Within PET-OMat-S (machine-learned potential), Zr-site Hf (next to 6 Au and 4 Pt) in tetragonal Zr2PtAu3 (space group P4mm) (on 1 of 8 sublattice sites) is found to have a substitution energy of -0.06 eV.